Within r2SCAN, harmonic, perovskite praseodymium orthogallate is found to have a lowest optical phonon frequency ω_opt(Γ) in r2SCAN (< 0 if imaginary) of 88 cm-1, a r2SCAN maximum zone-center phonon frequency without the nonanalytic correction of 701 cm-1, a minimum r2SCAN phonon frequency at cell-doubling zone-boundary points (negative if imaginary) of 69 cm-1, a softest unstable phonon frequency calculated with the r2SCAN functional (negative, or 0 if there is none) of 0 cm-1, a highest lattice vibrational frequency from the r2SCAN meta-GGA of 701 cm-1 and a mode-averaged phonon frequency ω_avg from the r2SCAN meta-GGA of 325 cm-1. trigonal BiTiRuO6 (P312) was studied in harmonic phonons (r2SCAN, with PBEsol+U's Born charges), where its lowest optical phonon frequency ω_opt(Γ) in r2SCAN (< 0 if imaginary) equals 70 cm-1, its r2SCAN maximum zone-center phonon frequency without the nonanalytic correction equals 665 cm-1, its minimum r2SCAN phonon frequency at cell-doubling zone-boundary points (negative if imaginary) equals 45 cm-1, its softest unstable phonon frequency calculated with the r2SCAN functional (negative, or 0 if there is none) equals 0 cm-1, its highest lattice vibrational frequency from the r2SCAN meta-GGA equals 682 cm-1 and its mode-averaged phonon frequency ω_avg from the r2SCAN meta-GGA equals 342 cm-1. orthorhombic Sr2SnSe4 (Ama2) was studied in r2SCAN, harmonic, where its lowest optical phonon frequency ω_opt(Γ) in r2SCAN (< 0 if imaginary) equals 26 cm-1, its r2SCAN maximum zone-center phonon frequency without the nonanalytic correction equals 246 cm-1, its minimum r2SCAN phonon frequency at cell-doubling zone-boundary points (negative if imaginary) equals 12 cm-1, its softest unstable phonon frequency calculated with the r2SCAN functional (negative, or 0 if there is none) equals 0 cm-1, its highest lattice vibrational frequency from the r2SCAN meta-GGA equals 255 cm-1 and its mode-averaged phonon frequency ω_avg from the r2SCAN meta-GGA equals 120 cm-1. tetragonal PbZrO4 (I4_1/a) was studied in r2SCAN, harmonic, where its lowest optical phonon frequency ω_opt(Γ) in r2SCAN (< 0 if imaginary) equals 14 cm-1, its r2SCAN maximum zone-center phonon frequency without the nonanalytic correction equals 659 cm-1, its minimum r2SCAN phonon frequency at cell-doubling zone-boundary points (negative if imaginary) equals -47 cm-1, its softest unstable phonon frequency calculated with the r2SCAN functional (negative, or 0 if there is none) equals -47 cm-1 and its highest lattice vibrational frequency from the r2SCAN meta-GGA equals 682 cm-1. Within r2SCAN+rVV10, harmonic, Na3Au3Bi2 (R-3m) is found to have a lowest optical phonon frequency ω_opt(Γ) in r2SCAN (< 0 if imaginary) of 31 cm-1, a r2SCAN maximum zone-center phonon frequency without the nonanalytic correction of 182 cm-1, a minimum r2SCAN phonon frequency at cell-doubling zone-boundary points (negative if imaginary) of -13 cm-1, a softest unstable phonon frequency calculated with the r2SCAN functional (negative, or 0 if there is none) of -13 cm-1 and a highest lattice vibrational frequency from the r2SCAN meta-GGA of 183 cm-1. Within r2SCAN, harmonic, monoclinic Sc2RuSi2 (C2/m) is found to have a lowest optical phonon frequency ω_opt(Γ) in r2SCAN (< 0 if imaginary) of 122 cm-1, a r2SCAN maximum zone-center phonon frequency without the nonanalytic correction of 421 cm-1, a minimum r2SCAN phonon frequency at cell-doubling zone-boundary points (negative if imaginary) of 60 cm-1, a softest unstable phonon frequency calculated with the r2SCAN functional (negative, or 0 if there is none) of 0 cm-1, a highest lattice vibrational frequency from the r2SCAN meta-GGA of 439 cm-1 and a mode-averaged phonon frequency ω_avg from the r2SCAN meta-GGA of 240 cm-1. Within r2SCAN, harmonic, hexagonal Hf2SiC (P6_3/mmc) is found to have a lowest optical phonon frequency ω_opt(Γ) in r2SCAN (< 0 if imaginary) of 64 cm-1, a r2SCAN maximum zone-center phonon frequency without the nonanalytic correction of 579 cm-1, a minimum r2SCAN phonon frequency at cell-doubling zone-boundary points (negative if imaginary) of 42 cm-1, a softest unstable phonon frequency calculated with the r2SCAN functional (negative, or 0 if there is none) of 0 cm-1, a highest lattice vibrational frequency from the r2SCAN meta-GGA of 633 cm-1 and a mode-averaged phonon frequency ω_avg from the r2SCAN meta-GGA of 278 cm-1. Within r2SCAN, harmonic, monoclinic Ba15CaO4F24 (Cm) is found to have a lowest optical phonon frequency ω_opt(Γ) in r2SCAN (< 0 if imaginary) of 61 cm-1, a r2SCAN maximum zone-center phonon frequency without the nonanalytic correction of 382 cm-1, a minimum r2SCAN phonon frequency at cell-doubling zone-boundary points (negative if imaginary) of 48 cm-1, a softest unstable phonon frequency calculated with the r2SCAN functional (negative, or 0 if there is none) of 0 cm-1, a highest lattice vibrational frequency from the r2SCAN meta-GGA of 413 cm-1 and a mode-averaged phonon frequency ω_avg from the r2SCAN meta-GGA of 183 cm-1.